Calculated properties

TaNb2Mo3 (P4/mmm, #123), (101) facet, film thickness 12.1 Å by PBEsol -> density of states within about 0.2 eV of the Fermi energy 0.863 states/eV per atom
TaNb5V2C4 (Pm, #6), neutral Ta_{Nb} center (site 1 of 5), cell size N_atoms = 24 by r²SCAN -> density of states within about 0.4 eV of the Fermi energy 0.416 states/eV per atom
ZrTiCu2Si4 (P4mm, #99), neutral V_{Si} center (next to 4 Si, 2 Ti and 2 Zr), cell size N_atoms = 32 by MS-B86bl -> density of states within about 0.4 eV of the Fermi energy 0.426 states/eV per atom
La2Pt3AuSi4 (P-4m2, #115), neutral Pt_{Si} center (site 1 of 3), 30 atoms per supercell, pure elements as reference by PBEsol -> E_form 1.6 eV
Ta3V3Nb (R-3) by HSE06 (remark: doubtful: it relaxed to a cell whose proportions differ from the given one's by over 8%) -> density of states within about 0.4 eV of the Fermi energy 1.025 states/eV per atom, enthalpy of mixing ΔH_mix from the R-3 end members Ta6Nb and V6Nb 17.80 meV per atom
CaTaNO2 (I4/mcm, #140), (100) facet, film thickness 8.1 Å by r²SCAN -> calculated smallest direct gap 2.025 eV; vs expt.: bulk CaTaNO2 (perovskite, Pnma): optical gap = 2.4 eV (powder, 298 K, diffuse reflectance onset)
BiSF (P63mc, #186), (11-20) facet, film thickness 6.0 Å by PBEsol -> calculated band-gap energy 2.1 eV
Cu4Cd2HfSnS8 (Amm2, #38) by PBEsol (remark: doubtful: it relaxed to a cell whose proportions differ from the given one's by over 8%) -> atomic volume 21 A^3/atom
Ni2Cu7 (P-62m, #189) by EAM (force field) -> polycrystalline shear modulus in the Voigt-Reuss-Hill approximation 37.58 GPa, Hill-averaged Young's modulus 103.0 GPa, c11 196.2 GPa, c12 102.2 GPa, c13 85.75 GPa, c33 265.6 GPa
La2ScIr4Sb3 (C222, #21), Ag_{Ir} center (site 1 of 3), substituted fraction x = 1/12 by optB88-vdW -> density of states within about 0.4 eV of the Fermi energy 0.631 states/eV per atom
ZrRhAg2 (I4/mmm), (100) surface, 5.7 Å film by PBEsol -> E_vac − EF 4.5 eV
La3Ag3Ga6Al2In (F222, #22) by r²SCAN -> atomic volume 21 A^3/atom